According to DFT (PBEsol), B4As3N (space group P-43m) (remark: doubtful: the gap is so narrow that the bands may be crossed or inverted) has a calculated VBM–CBM gap of 0.1 eV.
According to DFT (r2SCAN), COZr3 (space group R-3, no. 148) has a calculated VBM–CBM gap of 0.0 eV.